ordered AlSe0.5S0.5 (R3m), neutral vacancy on the Al sublattice (V_Al) (site 1 of 4), 32-atom host supercell, chemical potentials taken from the elemental phases; PBE+D3 (remark: doubtful: it includes the strain energy of another functional's geometry); formation enthalpy 2.5 eV
NaCl-type NdS, neutral vacancy on the Nd sublattice (V_Nd), 32-atom supercell, S-rich conditions; DFT-r2SCAN (remark: doubtful: it includes the strain energy of another functional's geometry); formation enthalpy -1.4 eV
Ga1 Se1, neutral vacancy on the Se sublattice (V_Se) in a sheet, 36-atom supercell, Se-rich conditions; DFT-PBEsol; formation enthalpy 2.7 eV
Ba2ZrTiO6 (Cm), neutral Cu interstitial, 30-atom cell, from the pure elements; r2SCAN+rVV10; formation enthalpy 4.9 eV